A (131) slab of YSc5N6 (C2/m, no. 12) was studied in r2SCAN, where its VBM depth below vacuum equals 3.55 eV.
Within r2SCAN, a (100) slab of Cs2Se2O7 (C2/c, no. 15) is found to have a VBM depth below vacuum of 7.00 eV.
Within r²SCAN+rVV10, a (0001) slab of Ge2Sb2S5 (P-3m1, no. 164) is found to have a VBM depth below vacuum of 6.00 eV.
Within r²SCAN+rVV10, a (0001) slab of B6OS6 (P-3m1, no. 164) is found to have a VBM depth below vacuum of 6.01 eV.
Within r2SCAN, the (100) surface of CdSiN2 (Pna21) is found to have a VBM depth below vacuum of 5.21 eV.
Within r²SCAN+rVV10, the (0001) surface of Sb2TeSe2 (R-3m) is found to have a VBM depth below vacuum of 5.41 eV.
A (101) slab of SrCaAg2Bi2 (P21/m, no. 11) was studied in r²SCAN+rVV10, where its VBM depth below vacuum equals 3.37 eV.
The (021) surface of CaSc2O4 (Pmmn) was studied in r2SCAN, where its VBM depth below vacuum equals 5.56 eV.